Computed values

Compound  Space group  Case  Theory  Remark  Result
MgZr3  Pmmn  -  LDA  -  mean density of states in a window of roughly ±0.2 eV centred on E_F 0.988 states/eV per atom
Sb4AlP4As  I-4m2  same cell size and shape as In4AlP4As  r2SCAN+rVV10  doubtful  mean density of states in a window of roughly ±0.2 eV centred on E_F 0.403 states/eV per atom
AuGaSSe  P63mc  -  rVV10  -  mean density of states in a window of roughly ±0.2 eV centred on E_F 0.796 states/eV per atom
YZnSn2  P4/nmm  +0.5% (001) biaxial strain  TM  -  mean density of states in a window of roughly ±0.2 eV centred on E_F 0.411 states/eV per atom
SrIrRhB2  I-4m2  -  AM05  -  mean density of states in a window of roughly ±0.2 eV centred on E_F 0.138 states/eV per atom
LaMo5  P4/mmm  -  BEEF-vdW  -  mean density of states in a window of roughly ±0.2 eV centred on E_F 1.083 states/eV per atom
MgMnCo4Au2N2  I4/mmm  -  PBEsol  -  mean density of states in a window of roughly ±0.2 eV centred on E_F 0.828 states/eV per atom; spin polarization P close to the Fermi level -39.09 %; VRH shear modulus G 87.26 GPa; Hill-averaged Young's modulus 228.4 GPa; C11 369.6 GPa; C12 148.4 GPa
Ca2PdRh  Fm-3m  -  r2SCAN  -  mean density of states in a window of roughly ±0.2 eV centred on E_F 0.359 states/eV per atom; direction-averaged Drude plasma frequency 5.516 eV; direction-averaged resistivity scaling figure of merit (ρ_0λ) 13.53 10⁻¹⁶ Ω m²
Y3Mg2In  P4/mmm  -  PBEsol  -  mean density of states in a window of roughly ±0.2 eV centred on E_F 1.044 states/eV per atom; VRH shear modulus G 27.53 GPa; Hill-averaged Young's modulus 69.92 GPa; C11 65.56 GPa; C12 42.19 GPa; C13 43.92 GPa
TiNb3  Fm-3m  -  OFR2  -  mean density of states in a window of roughly ±0.2 eV centred on E_F 1.757 states/eV per atom; average Fermi velocity 4.083 10⁵ m/s
TiMo2TaSi4  Pmm2  -  MS2  -  mean density of states in a window of roughly ±0.2 eV centred on E_F 0.441 states/eV per atom
Ta2V2WFe  P4mm  -  PBEsol+SOC  -  mean density of states in a window of roughly ±0.2 eV centred on E_F 0.732 states/eV per atom; maximum site-projected spin moment 0.972 Bohr magnetons; magnitude of the largest atomic orbital magnetic moment 0.037 Bohr magnetons
CaZn2Si2  I4/mmm  -  SCAN  -  mean density of states in a window of roughly ±0.2 eV centred on E_F 0.171 states/eV per atom
Sc3ZnGa3Ge2  P-62m  -  HSE06  -  mean density of states in a window of roughly ±0.2 eV centred on E_F 0.305 states/eV per atom
MgHg2MnTe4  P-4m2  -  PBEsol  not the ground state  mean density of states in a window of roughly ±0.2 eV centred on E_F 0.036 states/eV per atom; spin polarization P close to the Fermi level 79.52 %; VRH shear modulus G 12.34 GPa; Hill-averaged Young's modulus 33.65 GPa; C11 62.75 GPa; C12 26.77 GPa
Mg6LaZr  P4/mmm  -  BLYP  -  mean density of states in a window of roughly ±0.2 eV centred on E_F 0.614 states/eV per atom
Co2HfSi2  I4/mmm  biaxially strained by +3% in the (100) plane, cell otherwise fixed  r2SCAN  -  mean density of states in a window of roughly ±0.2 eV centred on E_F 0.456 states/eV per atom; direction-averaged Drude plasma frequency 4.298 eV; direction-averaged resistivity scaling figure of merit (ρ_0λ) 13.45 10⁻¹⁶ Ω m²; strain energy 33.04 meV/atom; average in-plane stress (tensile positive) 12.58 GPa
CaAl2Sb2  R-3m  on the lattice of CaAl2As2  PBEsol  -  mean density of states in a window of roughly ±0.2 eV centred on E_F 0.069 states/eV per atom
ZrTi2CuO  I4/mcm  same cell size and shape as ZrTi2PdO  PBEsol  -  mean density of states in a window of roughly ±0.2 eV centred on E_F 0.890 states/eV per atom
Ta2W7  P-3m1  -  optB88-vdW  -  mean density of states in a window of roughly ±0.2 eV centred on E_F 0.366 states/eV per atom
La2InGe3Al4  Amm2  -  HSE06  -  mean density of states in a window of roughly ±0.2 eV centred on E_F 0.377 states/eV per atom
MnPtCu2  I4/mmm  -  HSE06  -  mean density of states in a window of roughly ±0.2 eV centred on E_F 0.269 states/eV per atom; spin polarization P close to the Fermi level -24.64 %; VRH shear modulus G 56.31 GPa; Hill-averaged Young's modulus 149.0 GPa; C11 187.8 GPa; C12 120.2 GPa
LaHg3Al  I4mm  -  WC  -  mean density of states in a window of roughly ±0.2 eV centred on E_F 0.431 states/eV per atom
Ta2V  I4/mmm  -  LDA (VWN)  -  mean density of states in a window of roughly ±0.2 eV centred on E_F 1.508 states/eV per atom; average Fermi velocity 4.029 10⁵ m/s
In2AuSn2  P3m1  -  HSE06  -  mean density of states in a window of roughly ±0.2 eV centred on E_F 0.401 states/eV per atom
In3SbTe2  Immm  1 GPa  HISS+SOC  -  mean density of states in a window of roughly ±0.2 eV centred on E_F 0.238 states/eV per atom
TaIrAl  P-62m  -  MS1  -  mean density of states in a window of roughly ±0.2 eV centred on E_F 0.378 states/eV per atom
Hf3MnO  Pm-3m  -  AM05  -  mean density of states in a window of roughly ±0.2 eV centred on E_F 0.618 states/eV per atom; spin polarization P close to the Fermi level -13.75 %; VRH shear modulus G 88.22 GPa; Hill-averaged Young's modulus 222.7 GPa; C11 293.0 GPa; C12 87.71 GPa
TiMn2Ga  Fm-3m  -2.4% (001) biaxial strain  r2SCAN  doubtful  mean density of states in a window of roughly ±0.2 eV centred on E_F 0.763 states/eV per atom; average Fermi velocity 3.826 10⁵ m/s; spin polarization P close to the Fermi level -21.51 %; maximum site-projected spin moment 3.155 Bohr magnetons; strain energy 6.084 meV/atom; average in-plane stress (tensile positive) -2.352 GPa
WNb  Fd-3m  -  HSE06  -  mean density of states in a window of roughly ±0.2 eV centred on E_F 0.650 states/eV per atom; average Fermi velocity 7.308 10⁵ m/s
PtAu2Zn3  P4/mmm  -  HSE06  -  mean density of states in a window of roughly ±0.2 eV centred on E_F 0.226 states/eV per atom
Ge4C  R3m  -  HSE06  -  mean density of states in a window of roughly ±0.2 eV centred on E_F 0.061 states/eV per atom